First-principles data

bare Ir(111), surface Ir atom (bonded to 9 Ir, and to N of the adsorbate; 0.2 Å above the adsorbate-free surface's top heavy atom; one of 2 alike) beside intact adsorbed Hf(NEtMe)4, coverage 0.63 per nm² by RPBE ΔSCF on r²SCAN+rVV10 geometries (remark: its lab check passed, but had no case like this) => core-level Ir 4f7/2 binding energy (from the Fermi level, calibrated to one measured line) 60.65 eV, core-level Ir 4f7/2 binding-energy shift (relative to the substrate's own line) -0.16 eV